tetragonal NiAu2 (space group I4/mmm), (1 1 0)-oriented surface, film thickness 4.0 Å / GGA-PBEsol / average DOS within approximately ±0.2 eV of the Fermi level: 1.508 states/eV per atom / DOS spin polarization near EF: -71.07 % / maximum atom-resolved spin moment: 0.514 μB
Hf5Rh4Cu (space group P4/mmm) / r²SCAN / average DOS within approximately ±0.2 eV of the Fermi level: 0.722 states/eV per atom
monoclinic Ta5Pt (space group C2/m), (1 0 0)-oriented surface, film thickness 19.3 Å / HISS / average DOS within approximately ±0.2 eV of the Fermi level: 0.521 states/eV per atom
Fe6Co2N, (101) film, about 8 Å thick (on the ordered crystal's own axes) / HSE / average DOS within approximately ±0.2 eV of the Fermi level: 0.200 states/eV per atom / DOS spin polarization near EF: 11.63 % / maximum atom-resolved spin moment: 3.108 μB
tetragonal HfZrCoSi2 (space group I-4m2), (1 0 0)-oriented surface, film thickness 7.6 Å / optB86b-vdW / average DOS within approximately ±0.2 eV of the Fermi level: 0.951 states/eV per atom / DOS spin polarization near EF: -1.50 % / maximum atom-resolved spin moment: 0.042 μB
hexagonal La3PdGa3Ge2 (space group P-62m), (10-10)-oriented surface, film thickness 12.5 Å / r2SCAN+SOC / average DOS within approximately ±0.2 eV of the Fermi level: 0.494 states/eV per atom
tetragonal NbGa (space group I41/amd), (1 1 0)-oriented surface, film thickness 7.7 Å / r²SCAN / average DOS within approximately ±0.2 eV of the Fermi level: 0.513 states/eV per atom
monoclinic Ba2In3Bi2 (space group C2/m), (1 0 0)-oriented surface, film thickness 11.5 Å / optB88-vdW / average DOS within approximately ±0.2 eV of the Fermi level: 0.563 states/eV per atom